- orthorhombic-phase (100) Hf0.5Zr0.5O2 on top of a-SiO2, O vacancy with added Cl (charge -1; 0.6 Å into the orthorhombic Hf0.5Zr0.5O2 from the interface; nearest its centre are Cl at 0.0 Å, Zr at 2.4 Å and Hf at 2.5 Å) in a stack: PBEsol on HSE06 geometries (remark: atoms' shifts narrowly missed their lab check; one small model of the interface; the alloy is an ordered stand-in) defect-induced initial-state ΔEB(Zr 3d) for one atom at a distance of 2.4 Å from the defect center -0.89 eV, defect-induced initial-state ΔEB(Hf 4f) for one atom at a distance of 2.5 Å from the defect center 0.31 eV, change in O 1s binding energy on introducing the defect (initial-state model, 2-atom average at 2.7 Å from the defect centre) -0.21 eV, initial-state O 1s BE shift due to the defect for the atom with the lower of 2 distinct values 2.8 Å from its center -0.25 eV, defect-induced initial-state O 1s binding-energy shift for one atom 2.8 Å from the defect center (higher-valued of 2 site types at that distance) 0.02 eV, defect-induced initial-state ΔEB(Si 2p) for one atom at a distance of 2.8 Å from the defect center -0.06 eV